Simulation summary

Crystal, Space group, System, Method, Remark, Result
amorphous La₂Si₂O₇ network, -, "reaction Si-O + NH3 → Si-NH2 + H-O of one molecule with one Si-O bond, at a representative 1.61 Å Si–O bond, with the attacked Si coordinated by 4 O, and the leaving O by 1 Si and 2 La at 95° and 139° to that bond", rev-vdW-DF2 on r²SCAN+rVV10 geometries, not checked against measurements; a learned potential made the glass; other bonds change too; the search is unsure in glasses with a metal, initial-state energy (molecule next to the bond) referenced to the free gas and the bare glass 0.27 eV
"Si(NHSiH₃)F₂-NHSiH₃ + 2 HF reaction in water (Si–N cleavage, silicon nitride cluster model)", -, "associative reaction path, 1 M etchant as a preformed complex, 3 added explicit waters", ωB97M-V/SMD//B3LYP-D4, this method missed its lab check; ωB97M-V's Si-N barriers are far below those from measured etch rates, "gas-phase electronic contribution to the activation free energy at 25 °C 21.4 kJ/mol; continuum solvation component of the Gibbs free energy barrier at 25 °C 22.4 kJ/mol; ZPE contribution to ΔG‡ at 25 °C -1.5 kJ/mol; ΔH‡_thermal (25 °C, excl. ZPE) -0.6 kJ/mol; activation entropy term −TΔS‡ at 25 °C 1.2 kJ/mol"
reaction MoHCp(CO)3* → MoH(cyclo[CCHCHCHCH])(CO)3* + H* on Mo(110), -, -, harmonic transition-state theory on rev-vdW-DF2, "this method missed its lab check on barriers; an adsorbate's ring lies on the surface, and has nearly left its metal; a much lower path may exist; it probably has a faster way to split", "log10 of the reverse rate coefficient in s⁻¹ per surface site at 300 °C, for unit coverages of the reacting species -2.8"
HfZrO4, Pc, "Sc on Hf's site next to Sr on Hf's site, an ordered alloy, in its lowest form at each charge", DD-r²SCAN, not checked against measurements, "algebraically smallest eigenvalue of P_ij, the elastic dipole tensor, in the -1 charge state with E_F at the valence-band edge (positive if the crystal expands) 13.7 eV; elastic dipole P_mid (intermediate eigenvalue, positive for outward expansion of the crystal), charge -1, E_F = VBM 19.6 eV; maximum eigenvalue of the elastic dipole tensor P_ij for q = -1 and E_F = E_VBM (positive = expansive) 24.7 eV"
"hydroxylated monoclinic HfO2(001), with 7.6 bridging OH per nm², after adding 7.6 HF per nm²", -, "one impact of a neutral 25 eV Ar atom, incident along the normal, aimed at a point 0.1 Å from the highest Hf atom, on a line that passes 0.70 Å from F at the top and 1.99 Å from H at the top, slab at 0 K, depths below the host's highest atom, negative above it", r²SCAN molecular dynamics, "one trajectory, not a mean", projectile depth position (t = 78.7 fs) -0.67 angstrom; projectile depth position (t = 96.8 fs) -1.26 angstrom; projectile depth position (t = 113.6 fs) -1.87 angstrom; projectile depth position (t = 145.9 fs) -3.06 angstrom; projectile depth position (t = 162.1 fs) -3.65 angstrom
B_Si defect near the polar-face SiO₂/4H-SiC interface, -, "interface 2: SiO₂ on C-face 4H-SiC(0001̄), depth in SiC: 1.5 Å, nearest neighbors of site: 4 C", HSE06, one site in one model; this method missed its lab check; includes rebonding, vertical 0-to--1 level measured from the valence band maximum of 4H-SiC 2.57 eV; Franck-Condon relaxation energy in charge state -1 after the vertical transition from 0 1.60 eV; vertical -1-to-0 level measured from the valence band maximum of 4H-SiC 0.24 eV; Franck-Condon relaxation energy in charge state 0 after the vertical transition from -1 0.73 eV; mass-weighted displacement ΔQ between charge states 0 and -1 2.6 amu^½ Å
"Re2 supported on trimethylsilylated α-cristobalite SiO₂(101) with OSiMe3 and OH surface densities of 2.4 and 2.4 nm⁻², respectively", -, "adsorption only, no surface reaction", r²SCAN+rVV10, this method missed its lab check; may include a change of the surface itself; an atom lies within the surface; rests on an intact structure that is metastable against reacting with the surface, heaped or upright minus flat-lying energy difference -0.36 eV
β-Ga₂O₃ (010) surface without adsorbates, -, "surface O atom (bonded to 2 Ga, and to Si of the adsorbate; 0.2 Å above the adsorbate-free surface's top heavy atom) beside reacted SiMe3Cl (split into C3H9Si (on O) and Cl (on Ga)), at a coverage of 0.73/nm²", PBEsol ΔSCF on r²SCAN+rVV10 geometries, "its lab check passed, but had no case like this; the surface is metastable, as it has a lower form; other products may be lower", "O 1s BE (vs. E_vac of the adsorbate-free surface, one-point calibration to experiment) 537.48 eV; O 1s BE shift from the substrate signal 1.05 eV"
"amorphous multicomponent oxide with In, Ga and Zn cations in a mole ratio of 2:3:1", -, "O atom (of a hydroxyl; neighbours Ga at 1.91 Å (which has 4 O), Ga at 1.98 Å (5 O), In at 2.50 Å (6 O); H at 0.983 Å; 0.98 Å from the defect) at interstitial H (charge +1; as a hydroxyl; nearest metals Ga at 2.4 Å, Ga at 2.5 Å, Ga at 2.8 Å, Ga at 2.8 Å and In at 3.2 Å), spectrum broadened by 1 eV, photon energies calibrated using the experimental ZnO peak", r²SCAN with half a core hole, such values missed their lab check; a learned potential made the glass, O K-edge absorption onset at a cross section of 0.25 Mb 534.75 eV; centre of gravity of the oxygen K-edge X-ray absorption spectrum over 528–548 eV 540.65 eV; position of the 1st of 3 absorption peaks at the O K edge 536.0 eV; energy of the 2nd of 3 peaks in the O K-edge XANES 537.6 eV; O K-edge XANES peak position (peak 3 of 3) 541.1 eV
reaction Al(Me-amd)(CH3)* → Al(Me-amd)* + CH3* on Al/Cu-terminated η2-CuAl(001) (axes b < c < a), -, "Me-amd: N,N'-dimethylacetamidinate", harmonic transition-state theory on r²SCAN+rVV10//rev-vdW-DF2, the same calculation in rev-vdW-DF2 missed its lab check on barriers, "log10 k_f(200 °C) in s⁻¹ -3.6; log10 k_f(300 °C) in s⁻¹ -0.1; log10 k_f(400 °C) in s⁻¹ 2.3; log10 of the reverse rate coefficient in s⁻¹ per surface site at 300 °C, for unit coverages of the reacting species 7.9"
the reaction TiCpCl3* → TiCl3* + (Cp)* on Al-terminated γ-TiAl(110) precovered with 19.0 Ti per nm², -, 1.37 nm² cell, harmonic transition-state theory on r²SCAN+rVV10//rev-vdW-DF2, "the same calculation in rev-vdW-DF2 missed its lab check on clean surfaces' barriers; the surface itself rearranges; the layer rearranges into a lower form than its reference; an adsorbed state may be short-lived; it may split as it lands; the barrier may be far too high, as the path may not begin at the reactant's lowest pose; the path may rise further; only an estimate, as no saddle converged; the slab's lower magnetic state isn't used; may be too fast, as any rise to the separated fragments isn't counted", log10 k_f(200 °C) in s⁻¹ 4.1; log10 k_f(300 °C) in s⁻¹ 5.6; log10 k_f(400 °C) in s⁻¹ 6.6
wurtzite aluminum nitride, "P6₃mc, no. 186", "pair made of substitutional calcium on the aluminum site and substitutional scandium on the aluminum site, charge +1, spin 1, about Cs symmetry, nucleus: Al with 4 N at 1.86 to 1.90 Å, 1.9 Å from the atom with the most spin, mean of 2 alike", PBEsol on HSE06 geometries, the isotropic part lacks core polarization, ²⁷Al isotropic hyperfine coupling constant -8.48 MHz; ²⁷Al dipolar hyperfine coupling b (A_∥ = a_iso + 2b) 0.23 MHz
bare Ge(100) slab with p(2×2) dimer buckling, -, "Pt atom (in C8H13Pt; bonded to 7 C, and to Ge of the surface) of reacted Pt(MeCp)Me3 (split into C8H13Pt (on Ge) and CH3 (on Ge)), at a coverage of 0.78/nm²", PBEsol ΔSCF on r²SCAN+rVV10 geometries, "its lab check passed, but had no case like this; its calibration, in a metal, may not carry over; other products may be lower; less sure for a transition metal in a compound", "Pt 4f7/2 BE (vs. E_vac of the adsorbate-free surface, one-point calibration to experiment) 77.69 eV"
amorphous InGaZnO4 of low density (4.75 g/cm³), -, hydroxyl's O at interstitial H (charge +1), r²SCAN ΔSCF, a learned potential made the glass; some sites aren't minima in HSE06; some sites include a lasting rearrangement of the glass, "O 1s binding energy shift scatter (1σ, 33 sites) 0.32 eV"
hafnon (hafnium silicate), -, "substitutional yttrium on the hafnium site, total spin moment of 1 μB in the 0 charge state and 0 μB in the -1 charge state", HSE06 + one-dimensional multiphonon theory, "the carrier changes its orbital on the way; depends on the cell's size; from an extrapolated curve; other routes probably dominate; such values missed their lab check badly, and real capture can be far faster", "direct multiphonon hole capture cross-section at 150 K, charge state -1 1e-15 cm²"
non-crystalline Ga-Zn oxide of metal composition Ga:Zn = 1:1, -, "O atom (bonded to 1 Ga and 2 Zn; 3.64 Å from the defect) at an O vacancy (charge +2; the missing O was bonded to 3 Ga; nearest metals Ga at 1.8 Å, Ga at 2.2 Å, Ga at 2.5 Å, Zn at 2.9 Å and Zn at 3.8 Å)", r2SCAN, such values missed their lab check; a learned potential made the glass; includes a lasting rearrangement of the glass, ¹⁷O C_Q 5.61 MHz; EFG asymmetry parameter η 0.30
O at a subsurface interstitial site of Ti(0001), -, "1.9 oxygen atoms per nm², in the most stable of the sites lying up to 2.15 Å under the surface", rev-vdW-DF2, "magnetic, but relaxed without spin", Δz of O from the topmost clean-surface atoms (positive outward) -1.02 angstrom; distance from the oxygen atom to its nearest titanium neighbor 2.04 angstrom; Bader effective charge of O -1.46 e
Mg replacing Co at the coincident-site interface formed by Si-terminated CoSi₂(111) and β-Si₃N₄(0001), -, "A = 0.49 nm² per solute, coincidence lattice of 4:1 surface meshes, azimuthal rotation 0°, Si₃N₄ strained by -1.2% and -1.2%", PBEsol, "the same calculation in r2SCAN missed its lab check; an idealized interface, with no sites tried inside the Si3N4; depends on the coverage, as the cell is narrow; the fracture surfaces are metastable; includes a transfer of charge that parted faces wouldn't have", "Δ(2γ_int) per solute atom in the Rice-Wang model, solute on the Si₃N₄ fracture surface (negative = embrittling) -1.04 eV"
"AbC AbC-stacked ZrSSe/SnSe₂ heterobilayer with ZrSSe on top, ordered Se-Zr-S from the bottom", -, "stacking written from the bottom layer up, anion sites capitalized, lattice mismatch fully accommodated by strain", rev-vdW-DF2 with spin-orbit coupling, not checked against measurements, "valence band edge E_v at the zone centre relative to the vacuum above the top surface -5.830 eV; projected weight of the highest-energy valence band state on layer 1 from the bottom 91 %; projected weight of the highest-energy valence band state on layer 2 from the bottom 9 %; E_C(M) − E_vac,top -5.374 eV; layer-projected weight of the conduction band minimum (CBM) on layer 1 from the bottom 38 %; layer-projected weight of the conduction band minimum (CBM) on layer 2 from the bottom 62 %"
the gas-phase abstraction Ga(CH3)3 + NH2 → Ga(CH2)(CH3)2 + NH3, -, -, ωB97X-D3(BJ), -, entropy of reaction at 298 K and 1 bar 4.9 J/(mol K); ΔZPE of reaction 6.9 kJ/mol
amorphous In-Ga-Zn oxide (In:Ga:Zn = 10:1:1), -, "O atom (bonded to 3 In; 1.92 Å from the defect) at two interstitial H from a split H2 (charge 0; as one H on metal and a hydroxyl; the metals nearest to either H are In at 1.9 Å, In at 2.0 Å, In at 2.5 Å, In at 2.6 Å and In at 2.7 Å)", r2SCAN, "such values missed their lab check; a learned potential made the glass; the sign means little, as η is near 1", ¹⁷O C_Q -4.04 MHz; EFG asymmetry parameter η 0.93
NiSi (nickel monosilicide), "Pnma, no. 62", "vacancy-mediated migration of lanthanum, at a Si lattice site with a paired Si vacancy, cell axes ordered b < a < c, rich limits bounded by the pure elements or by spontaneously forming vacancies, no competing compounds included", RPBE on r²SCAN geometries, the same calculation in r2SCAN missed its lab check; may not be converged with the cell's size; an upper bound; diffusion in real samples may be far faster, "E_a for diffusion, equilibrium c_v, Ni-rich 0.22 eV; E_a for diffusion, equilibrium c_v, Si-rich 1.15 eV"
interstitial O atom in the vicinity of the a-HfO₂/a-InGaZnO₄ interface, -, "1.6 Å into the amorphous InGaZnO4 from interface 1, bonded to 1 In + 1 O + 1 Zn at charge 0, bonded to 1 Hf + 1 In + 1 Zn at charge -2, Fermi level at the VBM of amorphous InGaZnO4, against O2 molecules", HISS, one site in one model; includes a wider rearrangement of the stack; not converged with the cell's size; not checked against measurements, E_form(q = -2) 5.19 eV
the gas-phase protolysis WH2Cp2 + HBr → WHCp2Br + H2, -, -, ωB97X-D3(BJ), -, r(W–H) of the reacting bond in the first reactant 1.70 angstrom; MBO(W–H) for the reacting bond in the first reactant 0.90; Hirshfeld partial charge on the W atom of the first reactant 0.17 e; d(H–Br) of the reacting bond in the second reactant 1.42 angstrom; MBO of the reacting H–Br bond in reactant 2 0.99
amorphous In-Ga oxide (In:Ga = 3:1), -, "O atom (bonded to 3 In; to 4 In without the defect; 3.48 Å from the defect) at an O vacancy (charge +2; the missing O was bonded to 2 In and 1 Ga; nearest metals In at 2.3 Å, Ga at 2.3 Å, In at 2.4 Å, Ga at 3.2 Å and In at 3.4 Å)", r2SCAN, "not checked against measurements; a learned potential made the glass; includes a lasting rearrangement of the glass; without the cell's charged background, about 0.2 eV higher per unit of positive charge; with the core hole its sign may differ", "initial-state contribution to the O 1s binding energy shift from the average over O atoms in the defect-free film -0.13 eV; ΔE_B(O 1s, initial state) with respect to the same site in the defect-free cell -0.17 eV"
bare Ru(0001), -, "C atom (in C13H17HfO; bonded to 3 H and C; C-C 1.49 Å) of reacted Hf(MeCp)2Me(OMe) (split into C13H17HfO (on Ru) and CH3 (on Ru)), coverage 0.63 per nm²", r²SCAN ΔSCF on r²SCAN+rVV10 geometries, not checked against measurements; other products may be lower, "core-level C 1s binding-energy shift (relative to C bonded to 3 H and C in gaseous Hf(MeCp)2Me(OMe), after adding the adsorbate-free surface's work function) -0.50 eV"
"TiN/o-Hf₀.₅Zr₀.₅O₂/TiN stack in short circuit ((001)-oriented Pca2_1 film, Ti-terminated (111) electrodes)", -, "8 cation planes thick, ordered alloy, rock-salt TiN strained to fit the film, abrupt single-domain model, polarization counted from cubic fluorite, polarized from bottom to top, with one added O atom between cation planes 4 and 5 from the bottom, one per 79 Å², neutral cell, planes counted from the interface that the polarization points away from", r²SCAN+rVV10, not checked against measurements; the added atom left the layer that it was put in; the film became distorted at an interface, g(E_F) for cation layer 1 0.23 per eV per cation; g(E_F) for cation layer 2 0.013 per eV per cation; g(E_F) for cation layer 3 0.0018 per eV per cation; g(E_F) for cation layer 4 0.00028 per eV per cation; g(E_F) for cation layer 5 0.0011 per eV per cation; g(E_F) for cation layer 6 0.013 per eV per cation
bare Ir(111), -, "Cl atom (bonded to W, and to Ir of the surface; Cl-W 2.55 Å, Cl-surface Ir 2.40 Å; one of 2 alike) of intact adsorbed WCl5, coverage 0.98 per nm²", r²SCAN+rVV10, -, "height along the surface normal, measured from the adsorbate-free slab's topmost heavy atom 2.4 angstrom"
interstitial O near SiO₂-covered polar faces of GaN, -, "0.2 Å into the GaN from interface 1, the Ga face, (0001), of GaN against SiO2, bonded to 4 Ga at charge +2, bonded to 3 Ga at charge -2", HISS, one site in one model; includes a wider rearrangement of the stack; the defect moves or rebonds away from this site; its depth differs with its charge; the same calculation in HSE06 missed its lab check, (+2/+1) charge transition level above the VBM of GaN 1.42 eV; (+1/0) charge transition level above the VBM of GaN 1.77 eV
α-Al2O3, R-3c, "Y on Al's site next to a vacancy of O, charge 0, atom: Al with 5 O at 1.84 to 2.01 Å, 1.9 Å from the defect", r2SCAN, the vacancy's electrons may be shared out unevenly, net Bader charge on Al in the ground state 1.42 e; change in Al Bader charge relative to the perfect crystal -1.09 e
hydroxylated (0001) surface of wurtzite ZnO with 5.6 bridging OH groups per nm², -, "C atom (bonded to 3 H and N; C-N 1.45 Å; one of 4 alike) of intact adsorbed HfCp(NMe2)3, at a coverage of 0.92/nm²", r²SCAN+rVV10, "the slab has an unscreened polarization field; partly dissociated, with a bond stretched by over 18%; a bond of the surface opens", "minimum C–H bond length 1.09 angstrom; largest bond length d(C–H) 1.10 angstrom; height along the surface normal, measured from the adsorbate-free slab's topmost heavy atom 4.5 angstrom"
free-standing rutile (P42/mnm) GeO₂(100) slab with 6 cation layers, -, "2×2 slab, coverage of 3 HF per 51 Å² on each face", r²SCAN+rVV10, not checked against measurements; sensitive to the arrangement of H, "interplanar spacing of cation planes 1 and 2, indexed from the surface with the higher vacuum energy level 2.207 angstrom; interplanar spacing of cation planes 2 and 3, indexed from the surface with the higher vacuum energy level 2.199 angstrom; interplanar spacing of cation planes 3 and 4, indexed from the surface with the higher vacuum energy level 2.200 angstrom; interplanar spacing of cation planes 4 and 5, indexed from the surface with the higher vacuum energy level 2.200 angstrom; interplanar spacing of cation planes 5 and 6, indexed from the surface with the higher vacuum energy level 2.202 angstrom"